Computed values

formula; space group; system; theory; remark; result
LuNi2Ru4Y5; I4/mmm, no. 139; -; GGA-PBEsol; -; formation energy per atom -0.33 eV atom⁻¹
Al3Ga8; C2/m, no. 12; (1 0 0) surface, 12.8 Å thick film; r²SCAN; -; distance between the top and bottom atomic planes of the slab 12.20 Å
ordered Ni4PdAl0.5Ga2.5; I4/mmm, no. 139; -; r²SCAN; -; formation energy per atom -0.40 eV atom⁻¹
Rh5Zn; -; (101) thin film, approximately 10 Å thick, {331} in cubic notation; HSE; -; theoretical band gap 0.00 eV
Ti5WRu6; Immm; (001) surface, 19.4 Å film; HSE; -; density of electronic states g(E) within roughly 0.2 eV on either side of the Fermi level 0.412 states/eV per atom
Al7Cu2Rh2; C2/m, no. 12; -; MS-PBEl; -; density of electronic states g(E) within roughly 0.4 eV on either side of the Fermi level 0.266 states/eV per atom
BaSr2Mg; C2/m; Mn substituting for Mg, 1 in 8; HSEsol; -; "density of electronic states g(E) within roughly 0.4 eV on either side of the Fermi level 0.918 states/eV per atom; spin polarisation near the Fermi level -1.00 %; total magnetic moment per cell 4.587 μ_B; highest spin moment of any atom 4.931 μ_B"
PtSSe; P3m1, no. 156; -; HSE06+D3(BJ); doubtful: it includes the strain energy of another functional's geometry; mixing energy relative to PtS2 and PtSe2 in the P-3m1 structure 12.39 meV atom⁻¹
AlTa2; I4/mcm, no. 140; (1 0 1) surface, 5.9 Å thick film; GGA-PBEsol; -; surface energy σ 2.53 J m⁻²
La2PbTiO6; R3; -; WC; -; "theoretical largest energy gap near the Fermi level 2.427 eV; theoretical energy gap between occupied and unoccupied states 2.427 eV"
Co6Si6Ti; P-31m, no. 162; Sb replacing Si (site 1 of 3), 1 out of 18; GGA-PBEsol; -; "lattice constant a 4.835 Å; c-axis lattice parameter 7.471 Å; average of the 6 shortest interatomic distances from the doping site 2.435 Å; relative variation of the volume per atom 2.125 %"
BiRuSc2; P4/mmm, no. 123; (1 1 0) surface, 4.6 Å thick film; r²SCAN; -; work function φ 4.03 eV
Sc5Sn3; P63/mcm; neutral H interstitial, 32-atom cell, Sn-rich; HSE; doubtful: it includes the strain energy of another functional's geometry; E_f -0.72 eV
ordered ZnSe0.375Te0.625; P3m1, no. 156; Sb replacing Te (site 5 of 5), 1 out of 15; vdW-DF2; -; theoretical energy gap between occupied and unoccupied states 0.000 eV
ordered Hf0.5Zr2.5AlN; Amm2, no. 38; -; r²SCAN; -; "density of electronic states g(E) within roughly 0.4 eV on either side of the Fermi level 0.534 states/eV per atom; modulus of rigidity (Hill average) 98.37 GPa; Young's modulus (Voigt–Reuss–Hill average) 241.6 GPa; mixing energy relative to Hf3AlN and Zr3AlN in the Cmcm structure 1.171 meV atom⁻¹; isotropic Poisson ratio (VRH) 0.228; aggregate compressional wave velocity VP 6.383 km s⁻¹"
C3NbTaV; I4mm, no. 107; (1 1 0) surface, 4.4 Å thick film; r²SCAN; -; density of electronic states g(E) within roughly 0.2 eV on either side of the Fermi level 0.424 states/eV per atom
B2O6U; C2, no. 5; -; r²SCAN+D3(BJ); -; mean interlayer spacing ⟨d⟩ 4.354 Å
In2Ir2Sr; I4/mmm, no. 139; -; SevenNet-l3i5 (machine-learned potential); -; cell volume per atom 23.3 Å^3/atom
Al2MnV; F-43m, no. 216; (1 1 0) surface, 12.4 Å thick film; r²SCAN+rVV10; doubtful; work function φ 4.51 eV
AsGaRa; P3m1, no. 156; neutral Ga vacancy, vs. pure elements, 27 atoms/cell; HSE; doubtful: it includes the strain energy of another functional's geometry; E_f 0.27 eV
ordered CaIrGe0.5Si0.5; P4mm, no. 99; -; vdW-DF2; -; density of electronic states g(E) within roughly 0.4 eV on either side of the Fermi level 0.490 states/eV per atom
NiPdTi2; Cmmm, no. 65; -; EAM (force field); doubtful: it relaxed to a cell whose proportions differ from the given one's by over 8%; cell volume per atom 15.4 Å^3/atom
CGaTi2; R-3m, no. 166; -; PET-MAD-S 1.6 (machine-learned potential); -; min. optical phonon freq. at Γ (imag. as negative) 136.3 cm⁻¹
AuBa2La; P4mm, no. 99; Cd replacing Au, 1 out of 8; HSE; -; density of electronic states g(E) within roughly 0.4 eV on either side of the Fermi level 1.049 states/eV per atom